Relaxed structures from a DFT study of these cases:
- an N dangling bond (backed by three Ga) with added F near the interface of Si3N4 on the polar faces of GaN
- an N dangling bond (backed by three Ga) near the interface of Si3N4 on the polar faces of GaN

They can include metastable forms and reference structures, such as a clean host or a free molecule. Learned potentials proposed many of the starting structures, and made any amorphous part.

A periodic cell (FGa75H20N146Si50), relaxed in r2SCAN:
292
Lattice="11.4786 0 0 -0.4415 11.4701 0 -0.2932 -0.2245 23.9293" pbc="T T T"
H 7.416 10.252 0.003
N 10.164 1.234 0.437
N 0.053 6.621 0.538
N 9.185 4.413 0.694
N 1.688 0.43 0.836
N 6.992 1.965 0.787
N 3.841 2.706 0.844
N 0.775 3.569 0.841
N 6.128 4.974 0.769
N 2.162 8.857 0.839
N 10.542 9.641 0.767
N 4.287 11.086 0.779
N 3.07 5.78 0.873
N 5.261 8.117 0.853
N 8.252 7.314 0.997
N 7.443 10.393 1.002
Ga 8.738 2.493 1.251
Ga 10.147 7.837 1.276
Ga 9.244 10.969 1.341
Ga 6.539 0.26 1.42
Ga 0.411 1.681 1.36
Ga 5.687 3.173 1.413
Ga 10.957 4.871 1.426
Ga 4.77 6.36 1.357
Ga 1.801 7.03 1.374
Ga 0.849 10.177 1.385
Ga 3.369 0.896 1.474
Ga 2.603 4.098 1.476
Ga 7.818 5.484 1.533
Ga 3.95 9.283 1.483
Ga 6.893 8.622 1.571
N 0.356 1.74 3.336
N 8.795 2.498 3.268
N 10.964 4.824 3.343
N 10.08 7.833 3.256
N 9.223 10.94 3.308
N 6.533 0.188 3.381
N 3.468 0.945 3.414
N 5.652 3.25 3.372
N 2.57 3.999 3.414
N 7.867 5.525 3.431
N 4.81 6.308 3.387
N 1.684 7.088 3.357
N 3.892 9.372 3.427
N 0.804 10.119 3.359
N 7.008 8.617 3.487
Ga 1.675 0.443 3.992
Ga 10.094 1.236 3.997
Ga 7.008 1.985 3.956
Ga 3.898 2.73 4.034
Ga 0.806 3.507 4
Ga 9.215 4.252 4.002
Ga 6.075 5.024 4.034
Ga 3.029 5.809 3.978
Ga -0.063 6.601 4.001
Ga 8.339 7.331 4.019
Ga 5.217 8.079 4.041
Ga 2.118 8.863 4.022
Ga 10.522 9.633 3.962
Ga 7.454 10.425 4.01
Ga 4.342 11.149 4.052
N 7.006 1.983 5.93
N 9.215 4.266 5.948
N 10.523 9.638 5.927
N 1.682 0.454 5.964
N 10.093 1.221 5.96
N 3.899 2.74 5.984
N 0.807 3.508 5.957
N 6.107 5.026 5.976
N 3.015 5.803 5.95
N -0.075 6.582 5.953
N 8.342 7.339 5.96
N 5.222 8.094 5.99
N 2.122 8.874 5.974
N 7.451 10.416 5.963
N 4.342 11.161 6.001
Ga 6.556 0.206 6.601
Ga 3.443 0.961 6.621
Ga 0.378 1.73 6.627
Ga 8.76 2.485 6.592
Ga 5.671 3.238 6.596
Ga 2.575 4.024 6.6
Ga 10.979 4.788 6.592
Ga 7.879 5.548 6.564
Ga 4.777 6.301 6.599
Ga 1.705 7.083 6.588
Ga 10.098 7.873 6.603
Ga 6.997 8.622 6.569
Ga 3.892 9.368 6.606
Ga 0.802 10.146 6.618
Ga 9.214 10.906 6.607
N 8.757 2.494 8.544
N 5.666 3.234 8.549
N 10.991 4.791 8.546
N 7.878 5.564 8.504
N 4.785 6.289 8.549
N 1.712 7.088 8.534
N 6.995 8.626 8.518
N 6.546 0.193 8.565
N 3.442 0.965 8.579
N 0.388 1.728 8.601
N 2.575 4.018 8.561
N 10.107 7.903 8.553
N 3.889 9.357 8.551
N 0.813 10.149 8.594
N 9.215 10.908 8.57
Ga 9.203 4.3 9.129
Ga -0.056 6.601 9.141
Ga 8.331 7.354 9.12
Ga 5.232 8.083 9.137
Ga 10.085 1.226 9.197
Ga 6.992 1.976 9.192
Ga 3.895 2.749 9.216
Ga 0.832 3.514 9.243
Ga 6.126 5.017 9.155
Ga 3.01 5.801 9.197
Ga 2.131 8.858 9.218
Ga 7.443 10.395 9.184
Ga 4.316 11.14 9.174
Ga 1.705 0.442 9.285
Ga 10.544 9.678 9.284
N 8.344 7.378 11.038
N 10.064 1.243 11.138
N 9.197 4.341 11.054
N 6.141 4.986 11.109
N 3.004 5.804 11.145
N -0.061 6.636 11.062
N 5.246 8.049 11.077
N 4.277 11.094 11.113
N 6.993 1.959 11.161
N 3.895 2.758 11.173
N 0.826 3.528 11.242
N 2.144 8.833 11.18
N 7.431 10.393 11.155
N 1.719 0.43 11.273
N 10.554 9.743 11.32
Ga 6.478 0.152 11.713
Ga 8.774 2.565 11.699
Ga 10.959 4.869 11.654
Ga 7.87 5.624 11.716
Ga 4.796 6.254 11.702
Ga 10.09 7.898 11.734
Ga 6.999 8.588 11.704
Ga 3.931 9.282 11.747
Ga 5.668 3.22 11.772
Ga 1.674 7.051 11.816
Ga 3.494 0.966 11.86
Ga 0.35 1.713 11.856
Ga 2.603 4.054 11.92
Ga 9.127 11 11.866
Ga 0.928 10.104 12.008
H 3.802 1.129 13.447
H 0.204 1.523 13.394
N 6.103 -0.022 13.545
N 8.945 2.952 13.553
N 10.791 5.202 13.588
N 8.08 5.777 13.635
N 5.013 6.104 13.6
N 9.996 7.822 13.634
N 6.984 8.285 13.598
N 1.402 7.124 13.742
N 4.058 8.679 13.745
N 2.953 4.272 13.795
N 9.024 -0.009 13.934
N 5.58 3.133 13.86
H -0.015 4.537 14.003
N 1.566 9.812 13.962
H 6.552 3.378 14.084
Si 9.148 4.573 14.083
H 4.263 9.619 14.121
Si 8.4 7.419 14.153
Si 5.496 7.611 14.196
Si 4.559 4.648 14.348
Si -0.219 6.838 14.267
H 0.444 2.658 14.447
Si 2.384 8.334 14.48
H 9.324 10.964 14.481
Si 5.585 1.317 14.556
Si 6.959 11.167 14.617
Si 8.829 1.711 14.709
N 0.551 3.395 15.151
N 7.247 1.367 15.271
Si 2.176 3.9 15.261
Si 0.888 10.591 15.253
N 1.516 0.799 15.503
N 10.663 10.64 15.681
N 3.367 2.731 15.843
N 9.203 4.328 15.752
N 4.65 0.447 15.896
N 10.091 1.834 15.911
N 5.695 7.647 15.91
N 8.469 7.852 15.865
N 6.594 10.171 15.936
N -0.386 6.788 16.019
N 4.713 4.828 16.081
Si 10.613 3.457 16.172
N 2.806 8.04 16.172
Si -0.108 0.802 16.278
Si 3.019 1.168 16.27
H 9.041 5.116 16.365
N 1.96 5.25 16.391
Si 7.04 8.583 16.449
Si 9.806 7.58 16.906
Si 4.377 7.923 16.904
N 1.281 10.02 16.898
Si 5.265 10.861 16.911
Si 4.543 3.337 16.967
H 6.424 2.05 17.058
Si 0.51 5.749 17.148
Si 3.453 5.388 17.197
Si -0.371 10.195 17.302
N 4.247 9.575 17.537
N 11.081 4.205 17.611
Si 2.509 9.164 17.597
N 5.698 2.358 17.711
N 2.595 1.332 17.921
H 6.81 6.079 17.916
N 10.293 8.917 17.947
N -0.144 0.315 18.006
N 9.405 6.43 18.102
N 4.07 6.69 18.102
N 6.83 0.121 18.175
N 3.503 3.993 18.191
N 7.091 8.77 18.167
H 2.012 0.609 18.315
H 8.749 2.145 18.644
N 0.627 6.745 18.582
Si 7.946 6.009 18.849
Si 2.694 2.712 18.924
Si 7.363 10.371 18.871
N 9.647 2.209 19.119
Si 10.075 3.888 19.053
Si 5.894 1.287 19.154
N 2.119 8.849 19.34
Si 10.363 0.688 19.419
N 8.376 4.436 19.362
Si 10.595 6.499 19.372
N 8.968 10.679 19.506
Si 6.53 8.134 19.74
Si 10.103 9.288 19.655
Si 4.293 6.256 19.82
Si 1.624 7.26 19.942
N 4.991 -0.105 19.996
N 1.347 3.015 19.977
N 3.885 2.258 20.063
N 10.965 4.963 20.072
N 5.446 4.888 20.156
N 2.586 5.851 20.267
N 7.53 6.895 20.308
N 9.942 7.753 20.318
N 4.91 7.922 20.265
N 6.632 9.781 20.33
N 6.427 2.46 20.373
N 2.149 0.313 20.512
Si 7.141 4.021 20.455
Si 1.159 4.644 20.613
N -0.034 9.896 20.594
Si 1.703 10.056 20.578
Si 3.78 0.727 20.792
Si 4.918 3.356 20.753
Si 4.749 9.7 20.759
N 10.99 0.946 21.137
Si 1.136 1.593 21.061
H -0.393 10.701 21.122
Si 8.76 7.402 21.513
H 0.185 8.219 21.523
N 0.742 7.366 21.563
N 3.127 9.854 21.685
Si 7.409 10.166 21.843
N 8.345 0.365 22.122
N 7.376 4.3 22.179
N 8.422 8.915 22.225
N 0.817 4.821 22.32
N 4.525 3.607 22.405
N 9.606 6.032 22.359
N 4.084 0.929 22.466
H 7.542 0.894 22.481
Si 9.815 1.295 22.509
N 1.686 2.286 22.544
N 10.138 3.056 22.529
H 5.403 6.078 22.534
N 5.517 10.031 22.452
Si -0.117 6.228 22.65
Si 8.979 4.421 22.848
Si 5.785 4.727 22.95
H 5.451 9.141 22.992
Si 3.952 10.821 22.979
Si 3.434 2.401 23.058
Si 0.402 3.356 23.052
F 7.43 6.901 23.549
H 1.937 8.611 23.748
H 10.162 9.435 23.675

A periodic cell (FGa75H20N146Si50), relaxed in r2SCAN:
292
Lattice="11.4786 0 0 -0.4415 11.4701 0 -0.2932 -0.2245 23.9293" pbc="T T T"
H 7.229 10.245 0.003
N 10.153 1.233 0.428
N 0.047 6.617 0.538
N 9.179 4.41 0.69
N 10.527 9.633 0.746
N 1.678 0.426 0.833
N 6.986 1.964 0.803
N 3.83 2.706 0.838
N 0.761 3.564 0.833
N 6.123 4.97 0.777
N 2.158 8.85 0.821
N 4.3 11.085 0.776
N 3.056 5.769 0.871
N 5.25 8.073 0.904
N 8.239 7.304 1.002
N 7.409 10.386 0.989
Ga 8.737 2.486 1.238
Ga 0.395 1.675 1.347
Ga 10.142 7.829 1.261
Ga 9.221 10.966 1.292
Ga 6.526 0.265 1.433
Ga 3.365 0.893 1.446
Ga 5.675 3.159 1.41
Ga 10.949 4.866 1.419
Ga 4.749 6.252 1.422
Ga 1.786 7.024 1.368
Ga 0.828 10.175 1.364
Ga 2.578 4.078 1.465
Ga 7.82 5.467 1.536
Ga 3.9 9.337 1.486
Ga 6.95 8.637 1.595
N 10.066 7.828 3.246
N 0.346 1.733 3.328
N 8.788 2.495 3.264
N 10.956 4.82 3.339
N 1.677 7.083 3.349
N 0.796 10.11 3.343
N 9.205 10.93 3.278
N 6.524 0.187 3.391
N 3.461 0.936 3.399
N 5.64 3.249 3.372
N 2.561 3.993 3.408
N 7.859 5.519 3.433
N 4.804 6.308 3.393
N 3.895 9.356 3.407
N 6.985 8.608 3.485
Ga 10.509 9.631 3.946
Ga 1.667 0.438 3.977
Ga 10.083 1.226 3.982
Ga 7.003 1.987 3.954
Ga 3.887 2.721 4.028
Ga 0.795 3.499 3.996
Ga 9.211 4.243 4.002
Ga 6.074 5.012 4.044
Ga 3.009 5.798 3.984
Ga -0.075 6.596 3.995
Ga 8.334 7.321 4.021
Ga 2.106 8.857 4.015
Ga 7.447 10.429 4.011
Ga 5.206 8.075 4.068
Ga 4.334 11.15 4.05
N 10.084 1.214 5.948
N 6.998 1.98 5.928
N 9.209 4.263 5.945
N 3.009 5.798 5.948
N -0.082 6.579 5.946
N 10.514 9.634 5.913
N 1.675 0.448 5.951
N 3.891 2.734 5.978
N 0.799 3.503 5.951
N 6.099 5.023 5.978
N 8.333 7.336 5.957
N 5.213 8.088 5.997
N 2.118 8.87 5.963
N 7.444 10.409 5.958
N 4.333 11.153 5.994
Ga 6.549 0.203 6.599
Ga 3.433 0.956 6.618
Ga 0.37 1.724 6.62
Ga 8.754 2.479 6.589
Ga 5.662 3.231 6.598
Ga 2.567 4.016 6.6
Ga 10.973 4.784 6.59
Ga 7.874 5.543 6.566
Ga 4.769 6.293 6.608
Ga 1.697 7.08 6.586
Ga 10.092 7.871 6.598
Ga 6.993 8.619 6.577
Ga 3.881 9.367 6.612
Ga 0.794 10.143 6.61
Ga 9.209 10.902 6.604
N 8.752 2.49 8.539
N 5.659 3.23 8.546
N 10.987 4.787 8.541
N 7.873 5.56 8.501
N 1.708 7.084 8.529
N 10.102 7.9 8.546
N 6.989 8.623 8.518
N 3.883 9.353 8.55
N 6.54 0.19 8.559
N 3.437 0.961 8.573
N 0.382 1.723 8.592
N 2.57 4.014 8.557
N 4.779 6.284 8.551
N 0.807 10.143 8.583
N 9.209 10.903 8.564
Ga 9.199 4.296 9.128
Ga -0.061 6.597 9.139
Ga 8.328 7.35 9.121
Ga 5.226 8.08 9.141
Ga 10.081 1.222 9.195
Ga 6.987 1.973 9.191
Ga 3.889 2.744 9.217
Ga 0.827 3.509 9.241
Ga 6.121 5.012 9.159
Ga 3.004 5.797 9.199
Ga 2.125 8.855 9.22
Ga 7.438 10.393 9.186
Ga 4.31 11.137 9.176
Ga 1.698 0.437 9.28
Ga 10.539 9.675 9.283
N 8.342 7.374 11.034
N 10.06 1.24 11.134
N 9.195 4.339 11.051
N 6.137 4.982 11.109
N 3.001 5.8 11.143
N -0.063 6.633 11.057
N 5.243 8.046 11.075
N 4.273 11.092 11.111
N 6.99 1.958 11.157
N 3.891 2.754 11.17
N 0.824 3.525 11.238
N 2.141 8.83 11.176
N 7.427 10.392 11.154
N 1.712 0.424 11.261
N 10.55 9.74 11.314
Ga 6.473 0.153 11.714
Ga 8.771 2.563 11.698
Ga 10.957 4.866 11.655
Ga 7.868 5.621 11.717
Ga 4.793 6.251 11.704
Ga 10.089 7.895 11.732
Ga 6.996 8.585 11.703
Ga 5.663 3.215 11.775
Ga 1.672 7.049 11.818
Ga 3.928 9.281 11.75
Ga 3.484 0.961 11.864
Ga 0.347 1.709 11.852
Ga 2.601 4.05 11.924
Ga 9.124 10.998 11.869
Ga 0.926 10.101 12.01
H 3.75 1.113 13.442
H 0.207 1.52 13.39
N 6.106 -0.007 13.546
N 8.948 2.951 13.549
N 10.794 5.201 13.587
N 8.082 5.776 13.633
N 5.014 6.103 13.599
N 9.998 7.82 13.629
N 6.986 8.282 13.592
N 1.403 7.125 13.74
N 4.061 8.68 13.741
N 2.954 4.274 13.796
N 9.031 -0.011 13.93
N 5.582 3.131 13.862
H -0.014 4.536 14.005
N 1.567 9.812 13.957
H 6.554 3.382 14.08
Si 9.151 4.573 14.083
H 4.264 9.618 14.122
Si 8.403 7.419 14.152
Si 5.499 7.61 14.195
Si -0.217 6.838 14.267
Si 4.56 4.649 14.353
H 0.449 2.661 14.453
Si 2.386 8.334 14.482
H 9.33 10.963 14.481
Si 5.607 1.327 14.576
Si 6.965 11.168 14.615
Si 8.841 1.712 14.708
N 0.555 3.401 15.152
N 7.263 1.369 15.275
Si 2.179 3.905 15.265
Si 0.899 10.597 15.251
N 1.528 0.805 15.499
N 10.675 10.646 15.677
N 3.373 2.738 15.844
N 9.204 4.327 15.75
N 4.662 0.457 15.899
N 10.103 1.836 15.904
N 5.699 7.646 15.905
N 8.474 7.856 15.859
N 6.596 10.169 15.926
N -0.384 6.79 16.017
N 4.716 4.833 16.083
Si 10.616 3.461 16.176
N 2.81 8.041 16.169
Si -0.095 0.807 16.277
Si 3.027 1.175 16.274
H 9.037 5.113 16.365
N 1.962 5.255 16.393
Si 7.045 8.584 16.445
Si 9.811 7.588 16.906
Si 4.381 7.927 16.901
N 1.294 10.028 16.893
Si 5.277 10.864 16.916
Si 4.546 3.342 16.976
H 6.433 2.063 17.061
Si 3.456 5.393 17.201
Si 0.511 5.754 17.151
Si -0.358 10.201 17.301
N 4.254 9.577 17.526
N 11.08 4.214 17.612
Si 2.517 9.169 17.601
N 5.705 2.365 17.715
N 2.605 1.348 17.923
H 6.812 6.079 17.911
N 10.31 8.92 17.945
N -0.13 0.325 17.999
N 9.405 6.438 18.099
N 4.073 6.697 18.1
N 6.858 0.124 18.163
N 3.505 4 18.194
N 7.1 8.768 18.156
H 2.058 0.607 18.337
N 0.625 6.747 18.584
H 8.738 2.153 18.664
Si 7.946 6.018 18.848
Si 2.684 2.727 18.931
Si 7.382 10.368 18.869
Si 5.919 1.278 19.146
N 9.65 2.215 19.109
Si 10.073 3.895 19.055
N 2.118 8.853 19.335
Si 10.369 0.694 19.409
N 8.371 4.443 19.363
Si 10.589 6.512 19.373
N 8.988 10.684 19.483
Si 6.524 8.139 19.734
Si 10.116 9.302 19.657
Si 4.295 6.28 19.825
N 4.987 -0.062 19.947
Si 1.625 7.27 19.939
N 1.315 3.026 19.961
N 3.828 2.299 20.114
N 10.952 4.978 20.076
N 5.441 4.902 20.168
N 2.584 5.86 20.269
N 7.53 6.901 20.303
N 9.94 7.767 20.319
N 4.912 7.928 20.27
N 6.647 9.776 20.311
N 6.413 2.474 20.368
Si 7.125 4.038 20.447
N 2.153 0.321 20.507
Si 1.149 4.653 20.607
N -0.016 9.899 20.599
Si 1.729 10.066 20.584
Si 3.786 0.74 20.794
Si 4.906 3.367 20.755
Si 4.803 9.745 20.801
Si 1.138 1.599 21.049
N 10.993 0.953 21.128
H -0.377 10.703 21.126
Si 8.745 7.441 21.509
H 0.189 8.234 21.525
N 0.739 7.375 21.567
N 3.156 9.876 21.674
Si 7.307 10.174 21.887
N 8.346 0.379 22.096
N 7.366 4.31 22.181
N 8.389 8.935 22.232
N 0.807 4.829 22.319
H 7.534 0.942 22.367
N 4.525 3.619 22.416
N 9.59 6.051 22.368
N 5.559 10.165 22.4
N 4.083 0.935 22.473
Si 9.802 1.295 22.477
N 1.679 2.296 22.537
N 10.127 3.062 22.523
H 5.39 6.084 22.553
Si -0.131 6.235 22.637
Si 8.973 4.431 22.838
Si 5.781 4.723 22.948
Si 3.43 2.399 23.043
Si 0.39 3.358 23.038
Si 4.067 10.824 22.952
F 7.384 6.914 23.566
H 1.927 8.616 23.728
H 10.133 9.416 23.652
H 5.017 7.894 23.815

A periodic cell (FGa75H20N146Si50), relaxed in HSE06:
292
Lattice="11.4786 0 0 -0.4415 11.4701 0 -0.2932 -0.2245 23.9293" pbc="T T T"
H 7.227 10.246 0.005
N 10.155 1.231 0.431
N 0.042 6.617 0.534
N 9.18 4.41 0.689
N 6.988 1.962 0.826
N 3.832 2.705 0.837
N 0.763 3.562 0.831
N 6.125 4.967 0.777
N 2.156 8.849 0.83
N 10.523 9.629 0.755
N 4.302 11.08 0.771
N 1.677 0.423 0.855
N 3.054 5.768 0.895
N 5.25 8.072 0.913
N 8.232 7.301 0.993
N 7.408 10.382 0.99
Ga 8.739 2.485 1.242
Ga 10.137 7.826 1.27
Ga 9.219 10.963 1.298
Ga 6.527 0.261 1.438
Ga 3.369 0.89 1.446
Ga 0.396 1.675 1.35
Ga 5.675 3.159 1.414
Ga 10.951 4.864 1.415
Ga 4.75 6.25 1.428
Ga 1.781 7.023 1.372
Ga 0.825 10.172 1.375
Ga 2.578 4.073 1.469
Ga 7.821 5.465 1.54
Ga 3.9 9.336 1.49
Ga 6.95 8.636 1.604
N 0.345 1.733 3.331
N 8.79 2.494 3.269
N 10.957 4.819 3.337
N 10.066 7.824 3.253
N 9.204 10.928 3.284
N 6.524 0.183 3.397
N 3.464 0.934 3.4
N 5.64 3.248 3.376
N 2.561 3.989 3.411
N 7.86 5.517 3.435
N 4.806 6.305 3.399
N 1.675 7.081 3.354
N 3.895 9.354 3.412
N 0.795 10.107 3.352
N 6.987 8.606 3.492
Ga 1.668 0.437 3.976
Ga 10.084 1.223 3.986
Ga 7.004 1.984 3.954
Ga 3.888 2.718 4.031
Ga 0.794 3.497 3.998
Ga 9.213 4.242 4.004
Ga 6.076 5.01 4.049
Ga 3.009 5.795 3.983
Ga -0.075 6.593 3.999
Ga 8.334 7.318 4.027
Ga 2.106 8.854 4.02
Ga 10.508 9.628 3.952
Ga 7.447 10.426 4.017
Ga 5.206 8.072 4.072
Ga 4.334 11.148 4.055
N 6.999 1.977 5.929
N 9.209 4.26 5.948
N 3.009 5.795 5.949
N -0.082 6.576 5.949
N 10.514 9.631 5.918
N 1.676 0.446 5.953
N 10.084 1.21 5.952
N 3.891 2.73 5.981
N 0.799 3.501 5.953
N 6.1 5.021 5.981
N 8.333 7.333 5.962
N 5.214 8.086 6.001
N 2.119 8.866 5.967
N 7.445 10.406 5.964
N 4.334 11.149 5.998
Ga 6.549 0.2 6.602
Ga 3.434 0.953 6.62
Ga 0.371 1.721 6.62
Ga 8.754 2.477 6.59
Ga 5.663 3.228 6.599
Ga 2.567 4.013 6.601
Ga 10.974 4.781 6.593
Ga 7.875 5.54 6.57
Ga 4.769 6.29 6.61
Ga 1.698 7.076 6.588
Ga 10.093 7.868 6.602
Ga 6.993 8.616 6.581
Ga 3.882 9.364 6.616
Ga 0.794 10.14 6.611
Ga 9.209 10.899 6.608
N 8.752 2.488 8.541
N 5.66 3.227 8.548
N 10.987 4.785 8.543
N 7.873 5.557 8.505
N 1.708 7.08 8.531
N 10.101 7.896 8.55
N 6.99 8.619 8.523
N 6.541 0.187 8.562
N 3.438 0.957 8.575
N 0.382 1.721 8.592
N 2.571 4.011 8.558
N 4.78 6.281 8.553
N 3.884 9.349 8.553
N 0.806 10.139 8.584
N 9.209 10.9 8.569
Ga 9.2 4.292 9.13
Ga -0.061 6.594 9.141
Ga 8.327 7.346 9.124
Ga 5.227 8.075 9.144
Ga 10.081 1.219 9.195
Ga 6.987 1.971 9.192
Ga 3.889 2.741 9.217
Ga 0.827 3.507 9.24
Ga 6.121 5.008 9.161
Ga 3.004 5.793 9.202
Ga 2.124 8.851 9.219
Ga 7.437 10.39 9.19
Ga 4.312 11.133 9.18
Ga 1.698 0.432 9.278
Ga 10.539 9.671 9.285
N 8.341 7.37 11.038
N 10.06 1.237 11.134
N 9.197 4.335 11.054
N 6.138 4.977 11.111
N 3.001 5.798 11.146
N -0.063 6.629 11.06
N 5.243 8.04 11.079
N 4.277 11.085 11.115
N 6.99 1.956 11.158
N 3.892 2.75 11.171
N 0.826 3.524 11.236
N 2.141 8.827 11.177
N 7.426 10.389 11.16
N 1.711 0.419 11.256
N 10.549 9.735 11.316
Ga 6.473 0.152 11.719
Ga 8.772 2.559 11.7
Ga 10.958 4.862 11.655
Ga 7.869 5.616 11.719
Ga 4.795 6.245 11.709
Ga 10.087 7.89 11.735
Ga 6.996 8.58 11.707
Ga 3.927 9.273 11.749
Ga 0.35 1.706 11.845
Ga 5.662 3.209 11.776
Ga 1.671 7.047 11.819
Ga 3.483 0.954 11.861
Ga 2.603 4.047 11.923
Ga 9.125 10.996 11.866
Ga 0.925 10.098 12.007
H 3.724 1.101 13.441
H 0.213 1.517 13.389
N 8.95 2.949 13.55
N 6.113 0.014 13.555
N 10.799 5.195 13.589
N 8.087 5.768 13.633
N 5.019 6.091 13.603
N 9.994 7.81 13.631
N 6.984 8.27 13.596
N 1.397 7.128 13.741
N 4.058 8.671 13.742
N 2.953 4.275 13.799
N 9.033 -0.003 13.938
N 5.579 3.124 13.873
H -0.013 4.533 14.011
N 1.566 9.81 13.959
H 6.55 3.38 14.086
Si 9.158 4.569 14.082
H 4.265 9.604 14.126
Si 8.401 7.409 14.155
Si 5.497 7.6 14.196
Si -0.221 6.833 14.268
Si 4.555 4.641 14.36
H 0.461 2.657 14.467
Si 2.383 8.335 14.483
H 9.33 10.973 14.489
Si 5.622 1.339 14.591
Si 6.968 11.18 14.623
Si 8.851 1.716 14.715
N 0.563 3.4 15.16
N 7.273 1.374 15.289
Si 2.184 3.912 15.273
Si 0.904 10.597 15.255
N 1.536 0.804 15.506
N 9.212 4.322 15.747
N 10.683 10.652 15.678
N 3.377 2.744 15.846
N 4.67 0.471 15.903
N 10.115 1.839 15.905
N 5.699 7.647 15.906
N 8.472 7.852 15.86
N 6.596 10.173 15.926
N -0.388 6.786 16.016
N 4.708 4.834 16.089
Si 10.623 3.463 16.175
N 2.811 8.042 16.171
Si -0.084 0.808 16.28
Si 3.034 1.181 16.277
H 9.044 5.106 16.362
N 1.958 5.256 16.401
Si 7.043 8.586 16.441
Si 9.81 7.585 16.905
Si 4.383 7.931 16.901
N 1.295 10.028 16.893
Si 5.28 10.869 16.916
Si 4.541 3.344 16.982
H 6.424 2.056 17.066
Si 3.451 5.397 17.205
Si 0.503 5.754 17.152
Si -0.357 10.203 17.3
N 4.252 9.581 17.518
N 11.077 4.22 17.613
Si 2.518 9.167 17.596
N 5.697 2.361 17.716
N 2.604 1.357 17.923
H 6.813 6.089 17.918
N 10.309 8.92 17.94
N -0.127 0.324 18
N 9.41 6.436 18.101
N 4.071 6.702 18.101
N 6.849 0.128 18.165
N 3.509 4.006 18.203
N 7.097 8.774 18.153
H 2.054 0.619 18.333
N 0.625 6.75 18.581
H 8.74 2.16 18.691
Si 2.692 2.728 18.937
Si 7.951 6.023 18.851
Si 7.379 10.373 18.864
Si 5.907 1.285 19.148
N 9.661 2.222 19.112
Si 10.076 3.903 19.055
N 2.123 8.851 19.33
Si 10.375 0.697 19.411
N 8.375 4.448 19.368
Si 10.593 6.516 19.374
N 8.988 10.689 19.476
Si 10.116 9.306 19.648
Si 6.526 8.143 19.728
Si 4.297 6.285 19.822
N 4.991 -0.062 19.949
Si 1.624 7.27 19.932
N 1.327 3.033 19.968
N 3.842 2.29 20.11
N 10.96 4.982 20.076
N 5.443 4.907 20.18
N 2.585 5.865 20.267
N 7.532 6.905 20.301
N 9.94 7.773 20.315
N 4.916 7.933 20.265
N 6.648 9.779 20.307
N 6.415 2.483 20.363
Si 7.123 4.05 20.448
N 2.155 0.324 20.503
Si 1.155 4.661 20.608
N -0.011 9.904 20.584
Si 1.734 10.068 20.572
Si 3.788 0.731 20.799
Si 4.911 3.366 20.758
Si 4.808 9.752 20.796
Si 1.145 1.604 21.048
N 11 0.955 21.13
H -0.37 10.706 21.111
Si 8.745 7.444 21.502
H 0.175 8.223 21.498
N 0.731 7.37 21.552
N 3.163 9.89 21.661
Si 7.313 10.174 21.88
N 8.357 0.374 22.099
N 7.368 4.31 22.182
N 8.389 8.934 22.227
H 7.543 0.942 22.343
N 0.808 4.829 22.319
N 4.529 3.615 22.417
N 9.589 6.05 22.361
N 5.563 10.167 22.392
N 4.082 0.933 22.475
Si 9.81 1.294 22.484
N 1.682 2.298 22.538
N 10.131 3.06 22.528
H 5.396 6.081 22.558
Si -0.136 6.232 22.629
Si 8.976 4.43 22.838
Si 5.784 4.718 22.947
Si 4.073 10.825 22.947
Si 3.432 2.398 23.043
Si 0.391 3.358 23.037
F 7.412 6.922 23.584
H 1.922 8.618 23.739
H 10.13 9.411 23.664
H 5.018 7.891 23.826
